DFT results

the reaction CNH* → NH* + C* on Al-terminated θ-CuAl2(001) by rev-vdW-DF2 (remark: not checked against measurements) → energy of reaction with all species adsorbed separately -1.27 eV
surface reaction CH3CH_ads → CH2CH_ads + H_ads on single-crystal W(110) by optB88-vdW//rev-vdW-DF2 (remark: not checked against measurements) → energy of reaction with all species adsorbed separately -0.75 eV
a-TiO2 with a surface OH coverage of 4.1 per nm², reaction O-H* + MoF6 → O-MoF5* + HF (with that O pulled off the surface in the product's settled form), cell footprint 1.46 nm² by optB88-vdW//r²SCAN+rVV10 (remark: not checked against measurements; one patch of a glass that a learned potential made) → energy change of reaction from isolated reactants to adsorbed products -0.27 eV, reaction energy including product desorption, relative to the separated reactants 0.12 eV, reaction energy from the separated reactants to the separated products, with the surface annealed -0.68 eV, by-product desorption energy 0.39 eV
reaction MoCp2* → Mo(cyclo[CCHCHCHCH])(Cp)* + H* on Si-terminated Mo3Si(110) by RPBE//rev-vdW-DF2 (remark: this method puts whole depositions too far uphill) → energy of reaction with all species adsorbed separately -0.83 eV
reaction Ru(CH2CHCH2)2(cod)* → Ru(CH2CHCH2)(cod)* + CH2CHCH2* on Ru(0001), cod: 1,5-cyclooctadiene by RPBE//rev-vdW-DF2 (remark: this method puts whole depositions too far uphill) → energy of reaction with all species adsorbed separately -1.31 eV
a-SiO2 with a surface OH coverage of 4.1 per nm², reaction Al(iBu)3 → AlC8H18* + C4H9* (Al(iBu)3 = triisobutylaluminium), cell footprint 1.45 nm² by r²SCAN+rVV10 (remark: not checked against measurements; one patch of a glass that a learned potential made; the slab has a lower form) → reaction energy from the separated reactants to the adsorbed products, with the surface annealed -1.97 eV
surface reaction cyclo[C(CH)CCCHCH](ads) → CHCCHCHCC(ads) on IrSi(011) with Si termination (b < a < c setting) by r²SCAN+rVV10//rev-vdW-DF2 (remark: not checked against measurements) → energy of reaction with all species adsorbed separately 1.10 eV
dissociation of adsorbed Ta(N(CH3)2)4 into adsorbed Ta(N(CH3)2)3 and N(CH3)2 on Al-terminated Al3Ta(110) by r²SCAN+rVV10//rev-vdW-DF2 (remark: this method puts whole depositions too far uphill) → energy of reaction with all species adsorbed separately -1.01 eV
the reaction IrF* → Ir* + F* on Ir(111) by r²SCAN+rVV10//rev-vdW-DF2 (remark: this method puts whole depositions too far uphill) → energy of reaction with all species adsorbed separately 1.44 eV
Cu(111) (clean surface), reaction IMe → C5H7N2* + H* (by C-H scission; IMe = 1,3-dimethylimidazol-2-ylidene), cell footprint 0.88 nm² by optB88-vdW//r²SCAN+rVV10 (remark: not checked against measurements) → energy change of reaction from isolated reactants to adsorbed products -1.08 eV
bond-breaking step that turns adsorbed AlFI into adsorbed AlI plus fluorine adatom on Al/Co-terminated CoAl(110) by RPBE//rev-vdW-DF2 (remark: this method puts whole depositions too far uphill; a bond is so stretched that an adsorbate may be little more than its pieces) → energy of reaction with all species adsorbed separately 1.19 eV
H2* + Cl* → HCl* + H* on NiSi2 (111), Si-terminated surface by RPBE//rev-vdW-DF2 (remark: not checked against measurements) → energy of reaction with all species adsorbed separately 0.79 eV